| formula | symmetry | theory | result |
|---|---|---|---|
| CuGeTi | P$\bar{6}$2m, No. 189 | r²SCAN | Ge 4p PDOS per atom integrated over occupied states 3.5; normalized first moment of the occupied Ge 4p projected density of states about E$_{F}$ -3.76 eV |
| LuNi$_{2}$Si$_{2}$ | I4/mmm, No. 139 | r²SCAN | Lu 5d PDOS per atom integrated over occupied states 2.4; normalized first moment of the occupied Lu 5d projected density of states about E$_{F}$ -3.27 eV; Lu 4f PDOS per atom integrated over occupied states 14; normalized first moment of the occupied Lu 4f projected density of states about E$_{F}$ -4.71 eV; Ni 3d PDOS per atom integrated over occupied states 8.9; normalized first moment of the occupied Ni 3d projected density of states about E$_{F}$ -2.45 eV |